Calculated properties

the study of a defect in HSE06 (on r2SCAN's structures) run on monazite-type neodymium(III) arsenate, F replacing O (remark: 4f levels left out) finished: HSE06 dopant donor ionization energy EC − ED = 2.37 eV, EA − E_VBM of the defect (HSE06) = 3.87 eV, ionisation energy of the defect's deepest level with respect to the nearer band edge (HSE06) = 2.37 eV
the study of a defect in HSE06 (on r2SCAN's structures) run on NaLi₅O₃ [P4/nmm, No. 129], Mg replacing Li finished: HSE06 dopant donor ionization energy EC − ED = 0.36 eV, EA − E_VBM of the defect (HSE06) = 5.86 eV, ionisation energy of the defect's deepest level with respect to the nearer band edge (HSE06) = 0.36 eV
the study of a defect in HSE06 (with r2SCAN+rVV10's lattice and size correction) run on beta-diantimony trioxide, F replacing O finished: HSE06 dopant donor ionization energy EC − ED = 0.29 eV, EA − E_VBM of the defect (HSE06) = 2.71 eV, ionisation energy of the defect's deepest level with respect to the nearer band edge (HSE06) = 0.29 eV
the study of a defect in HSE06 (with r2SCAN's lattice and size correction) run on SbO(AsO4) [P41212], F on O's site finished: HSE06 dopant donor ionization energy EC − ED = 1.18 eV, EA − E_VBM of the defect (HSE06) = 2.86 eV, ionisation energy of the defect's deepest level with respect to the nearer band edge (HSE06) = 1.18 eV
the study of a defect in HSE06 (with r2SCAN's lattice and size correction) run on LaYAl₂O₆ [Pmn2₁, No. 31], Si replacing Al finished: HSE06 dopant donor ionization energy EC − ED = 0.09 eV, EA − E_VBM of the defect (HSE06) = 6.28 eV, ionisation energy of the defect's deepest level with respect to the nearer band edge (HSE06) = 0.09 eV
the study of a defect in HSE06 (on r2SCAN's structures) run on neodymium tantalate (NdTaO₄) [P2₁/c, No. 14], Zr replacing Nd (remark: 4f levels left out) finished: HSE06 dopant donor ionization energy EC − ED = 0.31 eV, ionisation energy of the defect's deepest level with respect to the nearer band edge (HSE06) = 0.31 eV
the study of a defect in HSE06 (on r2SCAN's structures) run on lithium tungsten oxide (Li₂WO₄) [R3̄, No. 148], Mg replacing Li finished: HSE06 dopant donor ionization energy EC − ED = 1.24 eV, EA − E_VBM of the defect (HSE06) = 6.10 eV, ionisation energy of the defect's deepest level with respect to the nearer band edge (HSE06) = 1.24 eV
the study of a defect in HSE06 (with r2SCAN's lattice and size correction) run on magnesium metasilicate ilmenite, F replacing O finished: HSE06 dopant donor ionization energy EC − ED = 1.26 eV, EA − E_VBM of the defect (HSE06) = 6.88 eV, ionisation energy of the defect's deepest level with respect to the nearer band edge (HSE06) = 1.26 eV
a hydrogen-like model (on r2SCAN's band mass) run on Sr₂HfZrO₆ [P2₁/c, No. 14], F replacing O (remark: a hydrogen-like estimate) finished: HSE06 dopant donor ionization energy EC − ED = 0.01 eV, ionisation energy of the defect's deepest level with respect to the nearer band edge (HSE06) = 0.01 eV
a hydrogen-like model (on r2SCAN's band mass) run on YMgAlGeO₆ [C2/c, No. 15], F replacing O (remark: a hydrogen-like estimate) finished: HSE06 dopant donor ionization energy EC − ED = 0.04 eV, ionisation energy of the defect's deepest level with respect to the nearer band edge (HSE06) = 0.04 eV
the study of a defect in HSE06 (on r2SCAN's structures) run on CsNaLiAlO₃ [Cc, No. 9], F replacing O finished: HSE06 dopant donor ionization energy EC − ED = 0.08 eV, ionisation energy of the defect's deepest level with respect to the nearer band edge (HSE06) = 0.08 eV
the study of a defect in HSE06 (on r2SCAN's structures) run on Na₂Li₈O₅ [I4/mmm, No. 139], Mg replacing Li finished: HSE06 dopant donor ionization energy EC − ED = 0.32 eV, EA − E_VBM of the defect (HSE06) = 5.86 eV, ionisation energy of the defect's deepest level with respect to the nearer band edge (HSE06) = 0.32 eV